Calculated properties

HNEtMe adsorbed on a free monolayer of MoS2, undissociated, 0.72 molecules/nm²
functional: r2SCAN+rVV10
minimum non-bonding separation of adsorbate N from surface S: 3.23 Å